Calculated properties

[r²SCAN+rVV10] ZrIn2Br6 (P4/mnc, no. 128): quadrupole coupling size (Zr) = 6.22 MHz, highest NQR line (Zr) = 1.87 MHz
[r2SCAN] Ag2Zr2GeSiAs2 (P-4m2, no. 115): quadrupole coupling size (As) = 136 MHz, highest NQR line (As) = 68.1 MHz
[r²SCAN+U] Ra2PuSnO6 (Fm-3m): quadrupole coupling size (O) = 3.34 MHz, highest NQR line (O) = 0.999 MHz
[r²SCAN+rVV10] RbKTe (Pnma): quadrupole coupling size (K) = 1.30 MHz, highest NQR line (K) = 0.690 MHz, field gradient Vzz (Te) = 1.45 ×10²¹ V/m², field gradient's asymmetry (Te) = 0.10
[r²SCAN+rVV10] NaICl4 (C2/c): quadrupole coupling size (I) = 2966 MHz, highest NQR line (I) = 890 MHz
[r2SCAN] Mg3ScLa2 (P4/mmm, no. 123): quadrupole coupling size (Sc) = 6.31 MHz, highest NQR line (Sc) = 1.35 MHz
[r2SCAN] CuBa2N2 (I4/mmm, no. 139): quadrupole coupling size (Cu) = 65.6 MHz, highest NQR line (Cu) = 32.8 MHz, field gradient Vzz (N) = -1.39 ×10²¹ V/m², field gradient's asymmetry (N) = 0.00, quadrupole coupling size (N) = 0.689 MHz, highest NQR line (N) = 0.517 MHz
[r2SCAN] LaInAs2O8 (I-4, no. 82): quadrupole coupling size (In) = 67.7 MHz, highest NQR line (In) = 11.3 MHz
[r2SCAN] MoTaBa2N5 (Cmc2_1, no. 36): quadrupole coupling size (Mo) = 4.49 MHz, highest NQR line (Mo) = 1.27 MHz
[r2SCAN] BaGeOF4 (Pbcm): quadrupole coupling size (Ge) = 25.2 MHz, highest NQR line (Ge) = 4.07 MHz, field gradient Vzz (O) = 11.2 ×10²¹ V/m², field gradient's asymmetry (O) = 0.57, quadrupole coupling size (O) = 6.93 MHz, highest NQR line (O) = 1.97 MHz
[r2SCAN] Ba2Sc2O5 (C2/c): quadrupole coupling size (Sc) = 32.2 MHz, highest NQR line (Sc) = 6.84 MHz
[r2SCAN] Co2MgSi (P4/mmm, no. 123): quadrupole coupling size (Co) = 9.12 MHz, highest NQR line (Co) = 1.95 MHz, field gradient Vzz (Si) = -1.91 ×10²¹ V/m², field gradient's asymmetry (Si) = 0.00
[r²SCAN+rVV10] GaBiCl4 (C2/c, no. 15): quadrupole coupling size (Bi) = 61.6 MHz, highest NQR line (Bi) = 9.68 MHz
[r2SCAN] Ga4InZn3Ca2 (P-4m2, no. 115): quadrupole coupling size (In) = 107 MHz, highest NQR line (In) = 17.9 MHz
[r²SCAN+rVV10] Bi5PdBa2 (I4mm, no. 107): quadrupole coupling size (Pd) = 34.4 MHz, highest NQR line (Pd) = 10.3 MHz
[r2SCAN] GaIrZr (Pnma, no. 62): quadrupole coupling size (Ga) = 22.2 MHz, highest NQR line (Ga) = 12.1 MHz
[r²SCAN+rVV10] Na2Rb2SI2 (I4/mmm, no. 139): quadrupole coupling size (Na) = 8.54 MHz, highest NQR line (Na) = 4.27 MHz, field gradient Vzz (S) = -2.27 ×10²¹ V/m², field gradient's asymmetry (S) = 0.00, quadrupole coupling size (S) = 3.80 MHz, highest NQR line (S) = 1.90 MHz
[r2SCAN] Zn3Pt4Sr2Ge (P-4m2, no. 115): quadrupole coupling size (Ge) = 7.22 MHz, highest NQR line (Ge) = 1.20 MHz
[r²SCAN+rVV10] HgLiCsS2 (Cmme, no. 67): quadrupole coupling size (Li) = 0.058 MHz, highest NQR line (Li) = 0.029 MHz, field gradient Vzz (S) = 15.1 ×10²¹ V/m², field gradient's asymmetry (S) = 0.01, quadrupole coupling size (S) = 25.3 MHz, highest NQR line (S) = 12.6 MHz
[r²SCAN+rVV10] CeCaLi2Br8 (P-1, no. 2): quadrupole coupling size (Ca) = 2.02 MHz, highest NQR line (Ca) = 0.411 MHz, field gradient Vzz (Ce) = 8.56 ×10²¹ V/m², field gradient's asymmetry (Ce) = 0.55
[r2SCAN] PdNiNb2 (P4/mmm, no. 123): quadrupole coupling size (Ni) = 5.58 MHz, highest NQR line (Ni) = 2.79 MHz, field gradient Vzz (Pd) = -2.90 ×10²¹ V/m², field gradient's asymmetry (Pd) = 0.00, quadrupole coupling size (Pd) = 46.3 MHz, highest NQR line (Pd) = 13.9 MHz
[r²SCAN+U] NiSO4·H2O (C2/c): quadrupole coupling size (H) = 0.208 MHz, highest NQR line (H) = 0.159 MHz, field gradient Vzz (S) = -1.32 ×10²¹ V/m², field gradient's asymmetry (S) = 0.93, quadrupole coupling size (S) = 2.21 MHz, highest NQR line (S) = 1.26 MHz
[r²SCAN+U] Pu3MgK2O12 (P-1, no. 2): quadrupole coupling size (Mg) = 2.62 MHz, highest NQR line (Mg) = 0.704 MHz
[r2SCAN] ZnCo2YGe2 (P-3m1, no. 164): quadrupole coupling size (Ge) = 5.51 MHz, highest NQR line (Ge) = 0.913 MHz
[r2SCAN] NiCoP6 (C2/m, no. 12): quadrupole coupling size (Ni) = 9.14 MHz, highest NQR line (Ni) = 4.60 MHz
[r2SCAN] SrVSeO6 (P-31c): quadrupole coupling size (O) = 7.64 MHz, highest NQR line (O) = 2.26 MHz
[r²SCAN+rVV10] NpBiLiS4 (Imma, no. 74): quadrupole coupling size (Bi) = 73.3 MHz, highest NQR line (Bi) = 11.2 MHz
[r²SCAN+U] CuZn(SO4)2 (P21/c): quadrupole coupling size (Zn) = 10.8 MHz, highest NQR line (Zn) = 3.06 MHz, field gradient Vzz (S) = -1.71 ×10²¹ V/m², field gradient's asymmetry (S) = 0.71, quadrupole coupling size (S) = 2.87 MHz, highest NQR line (S) = 1.55 MHz
[r2SCAN] CaLa2Pd4Ge3 (P-4m2): quadrupole coupling size (La) = 31.0 MHz, highest NQR line (La) = 6.27 MHz
[r2SCAN] SrPt2InSb (P21/m): quadrupole coupling size (In) = 24.9 MHz, highest NQR line (In) = 3.87 MHz, field gradient Vzz (Sb) = 4.90 ×10²¹ V/m², field gradient's asymmetry (Sb) = 0.17, quadrupole coupling size (Sb) = 64.3 MHz, highest NQR line (Sb) = 19.2 MHz
[r²SCAN+U] Sc2Cu2Ge4O13 (P2_1/m, no. 11): quadrupole coupling size (Sc) = 16.3 MHz, highest NQR line (Sc) = 3.24 MHz
[r2SCAN] GaZn11Ca (C2/m, no. 12): quadrupole coupling size (Ga) = 8.69 MHz, highest NQR line (Ga) = 4.48 MHz